DFT results

compound  system  functional  remark  result
a-InGaZnO4 (low density, 5.53 g/cc)  Ga atom (bonded to 5 O; 2.62 Å from the defect) at interstitial H (charge -1; as H on metal; nearest metals Ga at 1.6 Å, Zn at 2.0 Å, Ga at 2.6 Å, Zn at 3.1 Å and In at 3.2 Å)  LAK on r²SCAN geometries  such values missed their lab check; a learned potential made the glass; usually not the lowest form at this charge  ⁷¹Ga NMR quadrupolar coupling parameter C_Q 19.8 MHz
Ga2O3 with an amorphous structure  Ga atom (bonded to 5 O; 3.79 Å from the defect) at an O vacancy holding two H (charge +2; as one H on metal and a hydroxyl; the missing O was bonded to 4 Ga; nearest metals Ga at 1.8 Å, Ga at 2.1 Å, Ga at 2.2 Å, Ga at 2.4 Å and Ga at 3.3 Å)  LAK on r²SCAN geometries  such values missed their lab check; a learned potential made the glass  ⁷¹Ga NMR quadrupolar coupling parameter C_Q 16.5 MHz
amorphous indium gallium zinc oxide with an atomic ratio of In:Ga:Zn = 1:3:2  Ga atom (bonded to 5 O; to 6 O without the defect; 2.15 Å from the defect) at an O vacancy (charge +2; the missing O was bonded to 2 In, 1 Ga and 1 Zn; nearest metals In at 2.1 Å, Ga at 2.2 Å, Zn at 2.5 Å, Zn at 3.6 Å and In at 3.6 Å)  LAK on r²SCAN geometries  such values missed their lab check; a learned potential made the glass  ⁷¹Ga NMR quadrupolar coupling parameter C_Q 26.0 MHz
amorphous Ga-Zn-O with Ga:Zn = 5:1  Ga atom (bonded to 5 O at 1.89 to 2.09 Å), defect-free quenched configuration #2  r²SCAN  such values missed their lab check; a learned potential made the glass  ⁷¹Ga NMR quadrupolar coupling parameter C_Q -18.7 MHz; EFG tensor asymmetry 0.32